r2SCAN run on Ta3Pd (space group Pm-3n) finished: magnetic moment = 0.00 μB per atom
r2SCANh run on Mg16W7TeO40 (space group Fmm2, No. 42) finished: magnetic moment = 0.00 μB per atom
r2SCAN run on BaNb7O9 (space group P4/mmm, No. 123) finished: magnetic moment = 0.00 μB per atom
r2SCAN+U run on Mo2O4(PO4) (space group P2_12_12_1, No. 19) (remark: the magnetic order is undecided) finished: magnetic moment = 0.09 μB per atom
r2SCAN+rVV10 run on Mg2HgS3 (space group Fdd2, No. 43) finished: magnetic moment = 0.00 μB per atom
r2SCAN run on Gd24Ga7SbO48 (space group Cm) (remark: the magnetic order is undecided) finished: magnetic moment = 0.00 μB per atom
PBE0 run on ZnInAlO4 (space group Cmcm, No. 63) finished: magnetic moment = 0.00 μB per atom
r2SCAN run on Sc2GeTe (space group R-3m, No. 166) finished: magnetic moment = 0.00 μB per atom